Compound & System & Method & Remark & Result \\
\hline
thermal ALD of TiAl on Al-terminated γ-TiAl(110) from Ti(N(CH3)2)2Cl2, then AlH3(N(CH3)3) & doses: 10 Pa for 2 s then 100 Pa for 10 s, with 5 s purges & a mean-field microkinetic model on r²SCAN+rVV10//rev-vdW-DF2 (worse than guessing on published processes) & this model missed its lab check; growth from the precursor alone may be false; the model has no sink for the precursor's carbon, so any that stays limits growth; some by-products' volatility is assumed; saturation is unsure, as dense layers rebuild the surface; the slab's lower magnetic state isn't used; no growth of TiAl, with solid TiN favoured; that may be false, as this functional puts deposition too far uphill; the co-reactant alone keeps depositing its own metal; a gap in growth may be false, as a full layer can jam in the model & net GPC (Al, 400 °C) 0.00 atoms/nm²; net GPC (Ti, 400 °C) 0.00 atoms/nm² \\
thermal ALD of IrAl on Al/Ir-terminated IrAl(110) from Ir(acac)(CO)2, then Al(CH3)3 & doses: 10 Pa for 2 s then 100 Pa for 10 s, with 5 s purges, acac: acetylacetonate & a mean-field microkinetic model on rev-vdW-DF2 (worse than guessing on published processes) & this model missed its lab check; growth from the precursor alone may be false; the model has no sink for the precursor's carbon, so any that stays limits growth; no growth of IrAl, with solid C favoured; that may be false, as this functional puts deposition too far uphill; not yet steady & net GPC (Al, 100 °C) 0.00 atoms/nm²; net GPC (Ir, 100 °C) 0.0093 atoms/nm² \\
thermal ALD of RuAl on Al-terminated RuAl(100) using RuF5 and then Al(C2H5)3 & doses: 10 Pa for 2 s then 100 Pa for 10 s, with 5 s purges & a mean-field microkinetic model on RPBE//rev-vdW-DF2 (worse than guessing on published processes) & this model missed its lab check; saturation is unsure, as dense layers rebuild the surface; no growth of RuAl, with solid C favoured; that may be false, as this functional puts deposition too far uphill & net GPC (Al, 400 °C) 0.00 atoms/nm²; net GPC (Ru, 400 °C) 0.00 atoms/nm² \\
thermal ALD of Al3Sc on Al/Sc-terminated Al3Sc(111) from Sc(Me-amd)Cp2, then AlH3(N(CH3)3) & doses: 10 Pa for 2 s then 100 Pa for 10 s, with 5 s purges, Me-amd: N,N'-dimethylacetamidinate & a mean-field microkinetic model on r²SCAN+rVV10//rev-vdW-DF2 (worse than guessing on published processes) & this model missed its lab check; the model has no sink for the precursor's carbon, so any that stays limits growth; saturation is unsure, as dense layers rebuild the surface; the cycles deposit an excess of the co-reactant's metal, with solid AlN favoured; the co-reactant alone keeps depositing its own metal & net GPC (Al, 400 °C) 5700 atoms/nm²; net GPC (Sc, 400 °C) 0.041 atoms/nm² \\